Relaxed structures from a DFT study of Au on Al's site at the Al core of the 30° Shockley partial in AlSb (F-43m)

They can include metastable forms and reference structures, such as a clean host or a free molecule. Learned potentials proposed many of the starting structures, and made any amorphous part.

The defect in the perfect supercell (Al287AuSb288, charge -2), relaxed in r2SCAN:
576
Lattice="22.7057 -21.4071 0 22.7057 21.4071 0 0 0 17.4789" pbc="T T T"
Sb 22.701 -18.734 0.001
Al 25.223 -17.841 0.002
Sb 17.658 -15.161 0.002
Sb 25.225 -15.165 0.002
Al 20.18 -14.271 0.001
Al 27.748 -14.271 0.001
Sb 12.613 -11.593 0.001
Sb 20.181 -11.594 0.002
Sb 27.748 -11.597 0.003
Al 15.135 -10.701 0.001
Al 22.705 -10.704 0.001
Sb 15.136 -8.025 0.001
Sb 22.703 -8.028 0.002
Sb 30.256 -8.026 0.015
Al 10.089 -7.131 0
Al 17.659 -7.134 0.001
Al 25.228 -7.139 0.001
Sb 10.09 -4.456 0.001
Sb 17.66 -4.458 0.001
Sb 25.233 -4.462 0.002
Al 5.038 -3.567 0.001
Al 12.613 -3.562 0.001
Al 20.186 -3.568 0.001
Al 27.763 -3.576 -0.001
Sb 5.043 -0.891 0.001
Sb 12.614 -0.887 0.001
Sb 20.186 -0.893 0.001
Sb 27.758 -0.897 0.001
Sb 35.311 -0.875 0.015
Sb 42.882 -0.899 -0.001
Al 7.565 0.005 0.001
Al 15.137 0.008 0.001
Al 22.71 -0.001 0.001
Al 30.286 -0.008 -0.001
Al 45.4 -0.006 0.001
Sb 7.568 2.679 0.001
Sb 15.137 2.681 0
Sb 22.708 2.675 0.001
Sb 30.277 2.673 0.002
Sb 37.841 2.679 0.003
Al 10.092 3.579 0.001
Al 17.661 3.576 0
Al 25.232 3.567 0.001
Al 32.799 3.57 0.001
Al 40.362 3.569 0.001
Sb 17.658 6.246 -0.001
Sb 25.229 6.243 0.001
Sb 32.795 6.248 0.001
Sb 10.095 6.25 -0.001
Al 20.178 7.144 0.001
Al 27.751 7.136 0.001
Al 35.319 7.137 0.001
Al 12.617 7.168 -0.001
Sb 20.176 9.816 -0.002
Sb 27.751 9.812 0
Al 22.696 10.705 0.001
Al 30.271 10.707 0.001
Al 15.153 10.752 0.025
Sb 22.702 13.381 -0.001
Sb 30.274 13.383 0
Al 17.618 14.239 0.025
Al 25.22 14.27 0
Sb 25.223 16.947 0
Al 20.152 17.824 -0.001
Al 21.438 -17.843 2.186
Sb 21.44 -15.166 2.186
Sb 29.015 -15.16 2.185
Al 16.396 -14.27 2.187
Al 23.963 -14.273 2.186
Sb 16.396 -11.593 2.187
Sb 23.963 -11.597 2.187
Sb 31.542 -11.588 2.181
Al 11.351 -10.7 2.185
Al 18.919 -10.703 2.186
Al 26.488 -10.704 2.186
Sb 11.352 -8.024 2.185
Sb 18.919 -8.026 2.186
Sb 26.475 -8.029 2.193
Sb 34.071 -8.016 2.165
Al 36.625 -7.167 2.157
Al 13.874 -7.132 2.185
Al 21.443 -7.137 2.186
Al 29.001 -7.142 2.189
Sb 6.305 -4.457 2.185
Sb 13.875 -4.456 2.185
Sb 21.447 -4.461 2.186
Sb 29.02 -4.463 2.187
Sb 36.574 -4.477 2.165
Al 8.826 -3.564 2.186
Al 16.399 -3.564 2.185
Al 23.973 -3.571 2.186
Al 31.556 -3.582 2.168
Al 39.092 -3.587 2.17
Sb 1.259 -0.893 2.186
Sb 8.829 -0.888 2.186
Sb 16.399 -0.889 2.185
Sb 23.971 -0.894 2.185
Sb 31.54 -0.898 2.187
Sb 39.098 -0.902 2.181
Al 3.779 0.001 2.186
Al 11.352 0.007 2.186
Al 18.924 0.001 2.185
Al 26.497 -0.005 2.185
Al 34.059 0.013 2.189
Al 41.616 -0.009 2.182
Sb 3.783 2.677 2.186
Sb 11.353 2.68 2.186
Sb 18.923 2.675 2.184
Sb 26.493 2.673 2.186
Sb 34.053 2.69 2.194
Sb 41.623 2.671 2.185
Al 6.306 3.573 2.185
Al 13.876 3.579 2.185
Al 21.446 3.569 2.185
Al 29.017 3.565 2.186
Al 36.58 3.569 2.186
Sb 13.877 6.25 2.182
Sb 21.445 6.244 2.184
Sb 29.013 6.243 2.186
Sb 36.579 6.247 2.187
Al 8.834 7.147 2.182
Al 16.408 7.131 2.197
Al 23.966 7.137 2.186
Al 31.535 7.138 2.186
Sb 16.406 9.791 2.192
Sb 23.966 9.812 2.184
Sb 31.534 9.815 2.185
Al 11.367 10.72 2.17
Al 18.918 10.706 2.191
Al 26.487 10.704 2.185
Sb 18.943 13.379 2.192
Sb 26.49 13.381 2.184
Al 21.451 14.265 2.197
Al 29.01 14.274 2.184
Sb 21.439 16.944 2.182
Al 23.956 17.836 2.185
Sb 22.702 -18.733 4.37
Al 25.224 -17.839 4.37
Sb 17.656 -15.166 4.371
Sb 25.228 -15.163 4.371
Al 20.178 -14.274 4.371
Al 27.753 -14.268 4.37
Sb 12.612 -11.592 4.371
Sb 20.179 -11.597 4.371
Sb 27.754 -11.593 4.37
Al 15.134 -10.701 4.371
Al 22.703 -10.705 4.372
Al 30.282 -10.7 4.366
Sb 15.134 -8.025 4.37
Sb 22.698 -8.029 4.374
Sb 30.279 -8.025 4.368
Al 10.091 -7.131 4.37
Al 17.656 -7.134 4.37
Al 25.222 -7.138 4.376
Al 32.816 -7.145 4.353
Sb 10.09 -4.455 4.37
Sb 17.66 -4.458 4.37
Sb 25.232 -4.461 4.372
Sb 32.803 -4.465 4.367
Sb 40.358 -4.467 4.365
Al 5.041 -3.565 4.371
Al 12.613 -3.563 4.37
Al 20.185 -3.569 4.37
Al 27.761 -3.573 4.369
Al 35.334 -3.583 4.353
Sb 5.045 -0.889 4.371
Sb 12.614 -0.888 4.371
Sb 20.186 -0.895 4.369
Sb 27.754 -0.894 4.372
Sb 35.317 -0.898 4.369
Sb 42.883 -0.898 4.369
Al 7.566 0.006 4.371
Al 15.138 0.006 4.371
Al 22.71 -0.002 4.37
Al 30.281 -0.007 4.369
Al 37.84 -0.011 4.367
Sb 7.569 2.681 4.37
Sb 15.138 2.679 4.37
Sb 22.708 2.673 4.369
Sb 30.275 2.673 4.372
Sb 37.839 2.671 4.371
Al 10.093 3.578 4.37
Al 17.666 3.561 4.375
Al 25.232 3.566 4.37
Al 32.795 3.575 4.376
Al 40.361 3.562 4.37
Sb 17.668 6.229 4.377
Sb 25.23 6.242 4.369
Sb 10.095 6.251 4.369
Sb 32.793 6.251 4.374
Al 12.621 7.149 4.368
Al 20.186 7.135 4.373
Al 27.752 7.135 4.37
Al 35.318 7.138 4.372
Sb 12.618 9.82 4.365
Sb 20.188 9.808 4.372
Sb 27.753 9.812 4.369
Al 15.149 10.707 4.367
Al 22.707 10.702 4.373
Al 30.272 10.708 4.369
Sb 15.136 13.379 4.38
Sb 22.721 13.377 4.377
Sb 30.276 13.384 4.368
Al 17.66 14.259 4.367
Al 25.236 14.271 4.375
Sb 25.227 16.948 4.37
Al 20.172 17.829 4.368
Al 22.697 21.403 4.37
Al 21.439 -17.843 6.556
Sb 21.442 -15.165 6.556
Sb 29.015 -15.159 6.556
Al 16.395 -14.273 6.556
Al 23.965 -14.272 6.556
Sb 16.394 -11.596 6.556
Sb 23.967 -11.596 6.556
Sb 31.541 -11.589 6.556
Al 11.35 -10.699 6.556
Al 18.917 -10.704 6.556
Al 26.493 -10.703 6.556
Sb 11.351 -8.023 6.556
Sb 18.913 -8.028 6.556
Sb 26.492 -8.027 6.556
Sb 34.06 -8.022 6.556
Al 13.873 -7.132 6.556
Al 21.436 -7.136 6.556
Al 29.023 -7.14 6.556
Al 36.594 -7.145 6.557
Sb 6.307 -4.456 6.556
Sb 13.875 -4.457 6.556
Sb 21.445 -4.46 6.556
Sb 29.019 -4.462 6.556
Sb 36.576 -4.464 6.556
Al 8.828 -3.562 6.556
Al 16.398 -3.565 6.556
Al 23.971 -3.569 6.556
Al 31.55 -3.579 6.556
Al 39.101 -3.583 6.556
Sb 1.258 -0.893 6.556
Sb 8.83 -0.887 6.556
Sb 16.399 -0.891 6.556
Sb 23.969 -0.893 6.556
Sb 31.538 -0.898 6.556
Sb 39.099 -0.9 6.556
Al 3.779 0.001 6.556
Al 11.353 0.008 6.556
Al 18.926 -0.007 6.556
Al 26.494 -0.003 6.556
Al 34.065 -0.009 6.556
Al 41.62 -0.009 6.556
Sb 3.783 2.678 6.556
Sb 11.354 2.682 6.556
Sb 18.928 2.664 6.556
Sb 26.491 2.674 6.556
Sb 34.056 2.673 6.556
Sb 41.623 2.671 6.556
Al 6.306 3.573 6.556
Al 13.879 3.577 6.556
Al 21.449 3.565 6.556
Al 29.015 3.565 6.556
Al 36.579 3.563 6.556
Sb 13.878 6.249 6.556
Sb 21.45 6.238 6.556
Sb 29.012 6.244 6.556
Sb 36.578 6.243 6.556
Al 8.835 7.145 6.556
Al 16.405 7.136 6.556
Al 23.971 7.133 6.556
Al 31.532 7.144 6.556
Sb 16.402 9.807 6.555
Sb 23.973 9.808 6.556
Sb 31.533 9.82 6.556
Al 11.366 10.71 6.556
Al 18.923 10.702 6.556
Al 26.492 10.703 6.556
Sb 18.926 13.378 6.555
Sb 26.503 13.38 6.556
Al 21.445 14.266 6.556
Al 29.018 14.275 6.556
Sb 21.44 16.944 6.556
Al 23.96 17.836 6.556
Sb 22.702 -18.733 8.741
Al 25.224 -17.839 8.741
Sb 17.656 -15.166 8.74
Sb 25.228 -15.163 8.74
Al 20.178 -14.274 8.74
Al 27.753 -14.268 8.741
Sb 12.612 -11.592 8.74
Sb 20.179 -11.597 8.74
Sb 27.754 -11.593 8.741
Al 15.134 -10.701 8.74
Al 22.703 -10.705 8.74
Al 30.282 -10.7 8.745
Sb 15.134 -8.025 8.741
Sb 22.698 -8.029 8.737
Sb 30.279 -8.025 8.744
Al 10.091 -7.131 8.742
Al 17.656 -7.134 8.741
Al 25.222 -7.138 8.736
Sb 10.091 -4.455 8.741
Sb 17.66 -4.458 8.741
Sb 25.232 -4.461 8.74
Sb 32.803 -4.465 8.745
Sb 40.358 -4.467 8.747
Al 5.041 -3.565 8.74
Al 12.613 -3.563 8.741
Al 20.185 -3.569 8.742
Al 27.761 -3.573 8.743
Sb 5.045 -0.889 8.74
Sb 12.614 -0.888 8.74
Sb 20.186 -0.895 8.743
Sb 27.754 -0.894 8.74
Sb 35.317 -0.898 8.744
Sb 42.883 -0.898 8.742
Al 7.566 0.006 8.74
Al 15.138 0.005 8.741
Al 22.71 -0.002 8.742
Al 30.281 -0.007 8.743
Al 37.84 -0.011 8.745
Sb 7.569 2.681 8.741
Sb 15.138 2.678 8.741
Sb 22.708 2.674 8.743
Sb 30.275 2.673 8.74
Sb 37.839 2.671 8.741
Al 10.093 3.578 8.741
Al 17.666 3.562 8.738
Al 25.232 3.566 8.743
Al 32.795 3.574 8.736
Al 40.361 3.563 8.741
Sb 17.668 6.23 8.735
Sb 25.23 6.242 8.743
Sb 10.095 6.251 8.742
Sb 32.793 6.251 8.738
Al 12.621 7.149 8.743
Al 20.186 7.135 8.739
Al 27.752 7.135 8.742
Al 35.318 7.138 8.74
Sb 12.618 9.82 8.747
Sb 20.189 9.808 8.739
Sb 27.752 9.812 8.742
Al 15.149 10.706 8.743
Al 22.707 10.702 8.739
Al 30.272 10.708 8.742
Sb 15.137 13.379 8.734
Sb 22.721 13.377 8.735
Sb 30.276 13.384 8.743
Al 17.661 14.259 8.743
Al 25.235 14.271 8.737
Sb 25.227 16.948 8.741
Al 20.172 17.829 8.743
Al 22.697 21.403 8.741
Al 32.816 -7.146 8.76
Al 35.335 -3.583 8.76
Al 21.438 -17.843 10.926
Sb 21.44 -15.166 10.925
Sb 29.015 -15.16 10.926
Al 16.396 -14.27 10.925
Al 23.963 -14.273 10.925
Sb 16.396 -11.593 10.925
Sb 23.963 -11.597 10.924
Sb 31.543 -11.588 10.93
Al 11.351 -10.701 10.926
Al 18.919 -10.703 10.925
Al 26.488 -10.704 10.925
Sb 11.352 -8.024 10.926
Sb 18.919 -8.026 10.925
Sb 26.476 -8.029 10.919
Sb 34.072 -8.016 10.947
Al 13.874 -7.132 10.926
Al 21.443 -7.137 10.925
Al 29.001 -7.142 10.924
Sb 6.305 -4.457 10.926
Sb 13.875 -4.456 10.926
Sb 21.447 -4.461 10.926
Sb 29.02 -4.463 10.926
Sb 36.574 -4.477 10.947
Al 8.826 -3.564 10.926
Al 16.399 -3.564 10.926
Al 23.973 -3.571 10.926
Al 31.556 -3.583 10.944
Al 39.092 -3.588 10.943
Sb 1.259 -0.893 10.925
Sb 8.829 -0.888 10.925
Sb 16.399 -0.889 10.926
Sb 23.971 -0.894 10.927
Sb 31.54 -0.899 10.926
Sb 39.098 -0.902 10.93
Al 3.779 0.001 10.925
Al 11.352 0.007 10.925
Al 18.924 0.001 10.927
Al 26.497 -0.005 10.928
Al 34.059 0.013 10.924
Al 41.616 -0.009 10.929
Sb 3.783 2.677 10.925
Sb 11.353 2.68 10.926
Sb 18.923 2.675 10.928
Sb 26.493 2.673 10.927
Sb 34.053 2.689 10.919
Sb 41.623 2.671 10.926
Al 6.306 3.573 10.926
Al 13.876 3.579 10.926
Al 21.446 3.57 10.927
Al 29.017 3.565 10.927
Al 36.58 3.569 10.925
Sb 13.877 6.25 10.93
Sb 21.444 6.244 10.928
Sb 29.013 6.243 10.926
Sb 36.579 6.247 10.924
Al 8.834 7.147 10.929
Al 16.407 7.13 10.916
Al 23.966 7.137 10.927
Al 31.535 7.138 10.926
Sb 16.406 9.79 10.918
Sb 23.966 9.812 10.928
Sb 31.534 9.815 10.926
Al 11.367 10.721 10.943
Al 18.918 10.706 10.92
Al 26.487 10.704 10.926
Sb 18.944 13.379 10.918
Sb 26.49 13.381 10.928
Al 21.452 14.265 10.916
Al 29.01 14.274 10.927
Sb 21.439 16.945 10.929
Al 23.956 17.836 10.926
Al 36.626 -7.168 10.957
Sb 22.702 -18.734 13.11
Al 25.223 -17.841 13.11
Sb 17.658 -15.161 13.109
Sb 25.225 -15.165 13.109
Al 20.18 -14.271 13.11
Al 27.748 -14.271 13.11
Sb 12.613 -11.593 13.11
Sb 20.181 -11.594 13.11
Sb 27.748 -11.597 13.109
Al 15.135 -10.701 13.11
Al 22.705 -10.704 13.11
Al 30.274 -10.699 13.117
Sb 15.136 -8.025 13.11
Sb 22.703 -8.028 13.11
Sb 30.256 -8.026 13.097
Al 10.089 -7.131 13.111
Al 17.659 -7.134 13.11
Al 25.228 -7.139 13.111
Sb 10.09 -4.456 13.11
Sb 17.66 -4.458 13.11
Sb 25.233 -4.462 13.111
Sb 32.82 -4.476 13.116
Sb 40.347 -4.478 13.127
Al 5.038 -3.567 13.11
Al 12.613 -3.562 13.11
Al 20.186 -3.568 13.111
Al 27.763 -3.576 13.113
Sb 5.043 -0.891 13.11
Sb 12.614 -0.887 13.111
Sb 20.186 -0.893 13.111
Sb 27.758 -0.897 13.111
Sb 35.311 -0.876 13.098
Sb 42.883 -0.899 13.112
Al 7.565 0.004 13.11
Al 15.137 0.008 13.111
Al 22.71 -0.001 13.111
Al 30.286 -0.008 13.113
Al 37.837 -0.002 13.117
Al 45.4 -0.006 13.11
Sb 7.568 2.679 13.11
Sb 15.137 2.681 13.111
Sb 22.708 2.675 13.111
Sb 30.277 2.672 13.111
Sb 37.841 2.679 13.109
Al 10.092 3.579 13.11
Al 17.661 3.576 13.112
Al 25.231 3.567 13.111
Al 32.799 3.57 13.111
Al 40.362 3.568 13.111
Sb 10.095 6.25 13.113
Sb 17.658 6.246 13.114
Sb 25.229 6.243 13.112
Sb 32.795 6.248 13.11
Al 20.178 7.144 13.111
Al 27.751 7.136 13.111
Al 35.319 7.137 13.11
Al 12.617 7.168 13.113
Sb 12.624 9.834 13.127
Sb 20.176 9.816 13.113
Sb 27.751 9.812 13.111
Al 22.695 10.706 13.111
Al 30.271 10.707 13.111
Al 15.154 10.752 13.086
Sb 15.136 13.38 13.121
Sb 22.702 13.381 13.114
Sb 30.274 13.383 13.111
Al 17.619 14.239 13.086
Al 25.22 14.27 13.112
Sb 25.223 16.947 13.111
Al 20.152 17.825 13.112
Al 32.798 -7.167 13.157
Al 35.349 -3.559 13.157
Al 21.445 -17.833 15.295
Sb 21.445 -15.158 15.295
Sb 29.002 -15.174 15.295
Al 16.396 -14.271 15.295
Al 23.967 -14.268 15.295
Sb 16.397 -11.593 15.295
Sb 23.966 -11.594 15.295
Sb 31.525 -11.614 15.295
Al 11.351 -10.7 15.295
Al 18.92 -10.703 15.295
Al 26.491 -10.703 15.295
Al 34.032 -10.654 15.296
Sb 11.352 -8.024 15.295
Sb 18.919 -8.026 15.295
Sb 26.487 -8.027 15.295
Sb 34.062 -8.025 15.296
Al 13.874 -7.132 15.295
Al 21.443 -7.137 15.295
Al 29.017 -7.145 15.296
Au 36.579 -7.135 15.294
Sb 6.305 -4.457 15.295
Sb 13.875 -4.456 15.295
Sb 21.447 -4.461 15.295
Sb 29.024 -4.465 15.296
Sb 36.579 -4.465 15.296
Al 8.826 -3.563 15.295
Al 16.399 -3.564 15.295
Al 23.973 -3.571 15.295
Al 31.56 -3.585 15.296
Al 39.047 -3.56 15.296
Sb 1.254 -0.897 15.295
Sb 8.829 -0.888 15.295
Sb 16.399 -0.889 15.295
Sb 23.971 -0.894 15.296
Sb 31.544 -0.9 15.296
Sb 39.116 -0.877 15.295
Al 3.774 -0.005 15.295
Al 11.352 0.009 15.295
Al 18.924 0.002 15.295
Al 26.498 -0.005 15.296
Al 34.069 -0.001 15.296
Al 41.624 0.012 15.295
Sb 3.776 2.67 15.295
Sb 11.354 2.682 15.295
Sb 18.923 2.675 15.296
Sb 26.493 2.673 15.296
Sb 34.056 2.68 15.296
Sb 41.632 2.688 15.295
Al 6.298 3.563 15.295
Al 13.876 3.585 15.295
Al 21.445 3.571 15.296
Al 29.017 3.565 15.296
Al 36.58 3.567 15.295
Sb 21.442 6.246 15.295
Sb 29.013 6.243 15.295
Sb 36.58 6.246 15.295
Sb 13.876 6.256 15.295
Al 8.816 7.133 15.295
Al 23.964 7.138 15.296
Al 31.535 7.139 15.295
Al 16.397 7.166 15.296
Sb 16.38 9.831 15.295
Sb 23.964 9.813 15.295
Sb 31.534 9.815 15.295
Al 18.899 10.718 15.296
Al 26.485 10.704 15.295
Sb 18.896 13.389 15.295
Sb 26.49 13.38 15.295
Al 21.414 14.262 15.296
Al 29.009 14.274 15.295
Sb 21.432 16.941 15.295
Al 23.949 17.832 15.295
Al 32.797 -7.167 17.435
Al 35.348 -3.558 17.435
Al 30.273 -10.699 17.474
Sb 32.819 -4.476 17.475
Sb 40.347 -4.478 17.465
Al 37.837 -0.002 17.474
Sb 12.624 9.834 17.465
Sb 15.134 13.38 17.471
